Compound & Case & Theory & Remark & Result \\
\hline
CHCCHC adsorbed on Ru(0001) & - & r²SCAN+rVV10//rev-vdW-DF2 & the same calculation in rev-vdW-DF2 missed its lab check & formation energy (against CH4(g) and H2(g)) 4.09 eV \\
SiH adsorbed on Mo(110) precovered with 6.2 Br per nm² & 1.12 nm² cell & r²SCAN+rVV10//rev-vdW-DF2 & the same calculation in rev-vdW-DF2 missed its lab check on clean surfaces & formation energy (against SiH4(g) and H2(g)) -1.12 eV; change in adsorption energy from the clean surface (positive if weaker) 0.50 eV \\
Al(CH$_3$)$_2$/CoAl(110) with mixed Al/Co termination & - & optB88-vdW//rev-vdW-DF2 & the same calculation in rev-vdW-DF2 missed its lab check; some starts fell apart, so it may be short-lived & formation energy (against Al(s), CH4(g) and H2(g)) -0.21 eV \\
CHCHCHC adsorbed on Al/Ni-terminated NiAl(110) & - & r²SCAN+rVV10//rev-vdW-DF2 & the same calculation in rev-vdW-DF2 missed its lab check & formation energy (against CH4(g) and H2(g)) 5.76 eV \\